First-principles data

compound, space group, system, method, electronic density of states near the Fermi level (within about 0.2 eV) [states/eV per atom], spin polarization around the Fermi energy [%], maximum atom-resolved spin moment [Bohr magnetons]
rock-salt PuSb, -, "(001) surface, 15.3 Å thin film", mTASK, 1.940, 95.70, 5.206
AgNi2Co3, P-6m2, -, BEEF-vdW, 1.056, -71.68, 1.714